DFT results

We ran r2SCAN on GaZr5Si3 (P6_3/mcm) and found that its ħω_p (intraband, unscreened) is 2.93 eV, its lowest principal unscreened plasma frequency is 2.11 eV, its lowest-energy plasmon is 17.31 eV, its absorptance averaged over the solar spectrum in the opaque limit is 47 %, its fraction of daylight transmitted by a 10-nm-thick film is 23 % and its hyperbolic bandwidth is 0.00 eV.
When Al (I4/mmm) is calculated with r2SCAN, the ħω_p (intraband, unscreened) is 13.27 eV, the lowest principal unscreened plasma frequency is 12.10 eV, the lowest-energy plasmon is 15.83 eV, the localised surface plasmon Q factor (−ε1/ε2) for 633 nm light is 3.8, the absorptance averaged over the solar spectrum in the opaque limit is 7 % and the fraction of daylight transmitted by a 10-nm-thick film is 9 %. Measurements on Al (Fm-3m) find a plasma energy of 14.9 eV.
When V3Nb2Ge (R-3m) is calculated with r2SCAN, the ħω_p (intraband, unscreened) is 3.67 eV, the lowest principal unscreened plasma frequency is 3.59 eV, the lowest-energy plasmon is 20.04 eV, the localised surface plasmon Q factor (−ε1/ε2) for 633 nm light is 0.01, the absorptance averaged over the solar spectrum in the opaque limit is 38 % and the fraction of daylight transmitted by a 10-nm-thick film is 16 %.
When Mg5Cu4Zn (P4/mmm) is calculated with r2SCAN, the ħω_p (intraband, unscreened) is 7.84 eV, the lowest principal unscreened plasma frequency is 7.53 eV, the lowest-energy plasmon is 12.05 eV, the localised surface plasmon Q factor (−ε1/ε2) for 633 nm light is 1.5, the absorptance averaged over the solar spectrum in the opaque limit is 17 % and the fraction of daylight transmitted by a 10-nm-thick film is 22 %.
We ran r2SCAN on GaAg3La2 (Pmm2) and found that its ħω_p (intraband, unscreened) is 3.53 eV, its lowest principal unscreened plasma frequency is 3.04 eV, its lowest-energy plasmon is 10.99 eV, its localised surface plasmon Q factor (−ε1/ε2) for 633 nm light is 0.50, its absorptance averaged over the solar spectrum in the opaque limit is 37 % and its fraction of daylight transmitted by a 10-nm-thick film is 34 %.
We ran r2SCAN on Pd4La2Ge3Si (P-4m2) and found that its ħω_p (intraband, unscreened) is 4.59 eV, its lowest principal unscreened plasma frequency is 3.15 eV, its lowest-energy plasmon is 12.81 eV, its localised surface plasmon Q factor (−ε1/ε2) for 633 nm light is 0.32, its absorptance averaged over the solar spectrum in the opaque limit is 41 % and its fraction of daylight transmitted by a 10-nm-thick film is 36 %.
We ran r2SCAN on Zn4Pt3Rh (P4/mmm) and found that its ħω_p (intraband, unscreened) is 5.67 eV, its lowest principal unscreened plasma frequency is 5.38 eV, its lowest-energy plasmon is 19.47 eV, its localised surface plasmon Q factor (−ε1/ε2) for 633 nm light is 0.16, its absorptance averaged over the solar spectrum in the opaque limit is 39 % and its fraction of daylight transmitted by a 10-nm-thick film is 26 %.
When MoWV3 (C2/m) is calculated with r2SCAN, the ħω_p (intraband, unscreened) is 5.47 eV, the lowest principal unscreened plasma frequency is 5.20 eV, the lowest-energy plasmon is 11.01 eV, the localised surface plasmon Q factor (−ε1/ε2) for 633 nm light is 0.04, the absorptance averaged over the solar spectrum in the opaque limit is 34 % and the fraction of daylight transmitted by a 10-nm-thick film is 16 %.
We ran r2SCAN on ZnMg2Ca (P4/nmm) and found that its ħω_p (intraband, unscreened) is 5.31 eV, its lowest principal unscreened plasma frequency is 4.08 eV, its lowest-energy plasmon is 10.65 eV, its localised surface plasmon Q factor (−ε1/ε2) for 633 nm light is 1.6, its absorptance averaged over the solar spectrum in the opaque limit is 21 % and its fraction of daylight transmitted by a 10-nm-thick film is 33 %.
We ran r2SCAN on Zn3Mg3La (P6_3/m) and found that its ħω_p (intraband, unscreened) is 3.55 eV, its lowest principal unscreened plasma frequency is 3.42 eV, its lowest-energy plasmon is 12.09 eV, its localised surface plasmon Q factor (−ε1/ε2) for 633 nm light is 0.70, its absorptance averaged over the solar spectrum in the opaque limit is 28 % and its fraction of daylight transmitted by a 10-nm-thick film is 19 %.
We ran r2SCAN on Pt4TaY2Si3 (P-4m2) and found that its ħω_p (intraband, unscreened) is 2.78 eV, its lowest principal unscreened plasma frequency is 2.03 eV, its lowest-energy plasmon is 17.40 eV, its absorptance averaged over the solar spectrum in the opaque limit is 53 %, its fraction of daylight transmitted by a 10-nm-thick film is 33 % and its hyperbolic bandwidth is 0.00 eV.
When Bi3Rh2 (P6_3/mmc) is calculated with r2SCAN, the ħω_p (intraband, unscreened) is 4.58 eV, the lowest principal unscreened plasma frequency is 4.19 eV, the lowest-energy plasmon is 15.71 eV, the localised surface plasmon Q factor (−ε1/ε2) for 633 nm light is 0.68, the absorptance averaged over the solar spectrum in the opaque limit is 35 % and the fraction of daylight transmitted by a 10-nm-thick film is 27 %.
We ran r2SCAN on IrRhW2 (Pmmm) and found that its ħω_p (intraband, unscreened) is 6.95 eV, its lowest principal unscreened plasma frequency is 6.65 eV, its lowest-energy plasmon is 14.28 eV, its absorptance averaged over the solar spectrum in the opaque limit is 37 %, its fraction of daylight transmitted by a 10-nm-thick film is 11 % and its hyperbolic bandwidth is 0.00 eV.
When Ni6Sc2P5 (I4/mmm) is calculated with r2SCAN, the ħω_p (intraband, unscreened) is 4.04 eV, the lowest principal unscreened plasma frequency is 3.57 eV, the lowest-energy plasmon is 20.50 eV, the localised surface plasmon Q factor (−ε1/ε2) for 633 nm light is 0.07, the absorptance averaged over the solar spectrum in the opaque limit is 46 % and the fraction of daylight transmitted by a 10-nm-thick film is 32 %.
When Al2RuCo (P4/mmm) is calculated with r2SCAN, the ħω_p (intraband, unscreened) is 4.82 eV, the lowest-energy plasmon is 21.11 eV, the localised surface plasmon Q factor (−ε1/ε2) for 633 nm light is 0.17, the absorptance averaged over the solar spectrum in the opaque limit is 43 %, the fraction of daylight transmitted by a 10-nm-thick film is 36 % and the average interband ε₂ between 800 and 2500 nm is 26.
We ran r2SCAN on RhMgGe4 (I4/mcm) and found that its ħω_p (intraband, unscreened) is 3.84 eV, its lowest principal unscreened plasma frequency is 3.12 eV, its lowest-energy plasmon is 17.58 eV, its absorptance averaged over the solar spectrum in the opaque limit is 40 %, its fraction of daylight transmitted by a 10-nm-thick film is 19 % and its hyperbolic bandwidth is 0.00 eV.
We ran r2SCAN on Pd5CaSrAs2 (P4/mmm) and found that its ħω_p (intraband, unscreened) is 4.32 eV, its lowest principal unscreened plasma frequency is 4.17 eV, its lowest-energy plasmon is 11.86 eV, its localised surface plasmon Q factor (−ε1/ε2) for 633 nm light is 0.08, its absorptance averaged over the solar spectrum in the opaque limit is 41 % and its fraction of daylight transmitted by a 10-nm-thick film is 34 %.
When InAu4Zr5 (P4/mmm) is calculated with r2SCAN, the ħω_p (intraband, unscreened) is 5.20 eV, the lowest principal unscreened plasma frequency is 4.08 eV, the lowest-energy plasmon is 13.08 eV, the localised surface plasmon Q factor (−ε1/ε2) for 633 nm light is 0.37, the absorptance averaged over the solar spectrum in the opaque limit is 38 % and the fraction of daylight transmitted by a 10-nm-thick film is 37 %.
We ran r2SCAN on SnTiAu2 (P4/mmm) and found that its ħω_p (intraband, unscreened) is 2.71 eV, its lowest principal unscreened plasma frequency is 2.50 eV, its lowest-energy plasmon is 12.68 eV, its absorptance averaged over the solar spectrum in the opaque limit is 42 %, its fraction of daylight transmitted by a 10-nm-thick film is 20 % and its hyperbolic bandwidth is 0.00 eV.
When Pt2MgLaP2 (P-3m1) is calculated with r2SCAN, the ħω_p (intraband, unscreened) is 4.26 eV, the lowest principal unscreened plasma frequency is 1.65 eV, the lowest-energy plasmon is 16.07 eV, the absorptance averaged over the solar spectrum in the opaque limit is 50 %, the fraction of daylight transmitted by a 10-nm-thick film is 40 % and the hyperbolic bandwidth is 0.00 eV.
When Pd3Rh3Ti2 (Pmmm) is calculated with r2SCAN, the ħω_p (intraband, unscreened) is 4.64 eV, the lowest principal unscreened plasma frequency is 4.04 eV, the lowest-energy plasmon is 9.31 eV, the absorptance averaged over the solar spectrum in the opaque limit is 36 %, the fraction of daylight transmitted by a 10-nm-thick film is 8 % and the hyperbolic bandwidth is 0.00 eV.
We ran r²SCAN+rVV10 on GaY4Te2S (P2/m) and found that its ħω_p (intraband, unscreened) is 3.22 eV, its lowest principal unscreened plasma frequency is 2.65 eV, its lowest-energy plasmon is 15.99 eV, its absorptance averaged over the solar spectrum in the opaque limit is 60 %, its fraction of daylight transmitted by a 10-nm-thick film is 50 % and its hyperbolic bandwidth is 0.00 eV.
We ran r2SCAN on ZnIrSc4 (F-43m) and found that its ħω_p (intraband, unscreened) is 1.46 eV, its lowest-energy plasmon is 12.82 eV, its absorptance averaged over the solar spectrum in the opaque limit is 43 %, its fraction of daylight transmitted by a 10-nm-thick film is 18 % and its average interband ε₂ between 800 and 2500 nm is 36.
We ran r2SCAN on TiZr2Mg (P4/mmm) and found that its ħω_p (intraband, unscreened) is 3.49 eV, its lowest principal unscreened plasma frequency is 3.03 eV, its localised surface plasmon Q factor (−ε1/ε2) for 633 nm light is 0.20, its absorptance averaged over the solar spectrum in the opaque limit is 37 %, its fraction of daylight transmitted by a 10-nm-thick film is 17 % and its average interband ε₂ between 800 and 2500 nm is 41.
We ran r2SCAN on FeNi3 (Pmmn) and found that its ħω_p (intraband, unscreened) is 6.14 eV, its lowest principal unscreened plasma frequency is 6.07 eV, its localised surface plasmon Q factor (−ε1/ε2) for 633 nm light is 0.15, its absorptance averaged over the solar spectrum in the opaque limit is 33 %, its fraction of daylight transmitted by a 10-nm-thick film is 12 % and its hyperbolic bandwidth is 0.00 eV.
When SnIn2Zn2 (P4/mbm) is calculated with r2SCAN, the ħω_p (intraband, unscreened) is 8.35 eV, the lowest principal unscreened plasma frequency is 7.93 eV, the lowest-energy plasmon is 11.83 eV, the localised surface plasmon Q factor (−ε1/ε2) for 633 nm light is 2.2, the absorptance averaged over the solar spectrum in the opaque limit is 11 % and the fraction of daylight transmitted by a 10-nm-thick film is 13 %.
We ran r2SCAN on SnRh2As (Pmn2_1) and found that its ħω_p (intraband, unscreened) is 3.36 eV, its lowest principal unscreened plasma frequency is 2.16 eV, its lowest-energy plasmon is 18.44 eV, its absorptance averaged over the solar spectrum in the opaque limit is 49 %, its fraction of daylight transmitted by a 10-nm-thick film is 23 % and its hyperbolic bandwidth is 0.06 eV.
We ran r2SCAN on Mo3V13 (Amm2) and found that its ħω_p (intraband, unscreened) is 6.36 eV, its lowest principal unscreened plasma frequency is 6.30 eV, its lowest-energy plasmon is 10.90 eV, its localised surface plasmon Q factor (−ε1/ε2) for 633 nm light is 0.03, its absorptance averaged over the solar spectrum in the opaque limit is 35 % and its fraction of daylight transmitted by a 10-nm-thick film is 17 %.
When Al4Ga3MgBa2 (P-4m2) is calculated with r2SCAN, the ħω_p (intraband, unscreened) is 3.27 eV, the lowest principal unscreened plasma frequency is 1.49 eV, the lowest-energy plasmon is 11.84 eV, the absorptance averaged over the solar spectrum in the opaque limit is 41 %, the fraction of daylight transmitted by a 10-nm-thick film is 16 % and the hyperbolic bandwidth is 0.00 eV.
We ran r2SCAN on Sc6MnIn2 (P-62m) and found that its ħω_p (intraband, unscreened) is 2.74 eV, its lowest principal unscreened plasma frequency is 1.18 eV, its lowest-energy plasmon is 13.02 eV, its absorptance averaged over the solar spectrum in the opaque limit is 49 %, its fraction of daylight transmitted by a 10-nm-thick film is 35 % and its hyperbolic bandwidth is 0.00 eV.
When Al6Mo (Cmcm) is calculated with r2SCAN, the ħω_p (intraband, unscreened) is 3.33 eV, the lowest principal unscreened plasma frequency is 3.01 eV, the lowest-energy plasmon is 17.39 eV, the absorptance averaged over the solar spectrum in the opaque limit is 46 %, the fraction of daylight transmitted by a 10-nm-thick film is 15 % and the hyperbolic bandwidth is 0.00 eV.
When Mg2Sc6CS (Fm-3m) is calculated with r2SCAN, the ħω_p (intraband, unscreened) is 1.53 eV, the lowest-energy plasmon is 12.99 eV, the absorptance averaged over the solar spectrum in the opaque limit is 53 %, the fraction of daylight transmitted by a 10-nm-thick film is 28 % and the average interband ε₂ between 800 and 2500 nm is 20.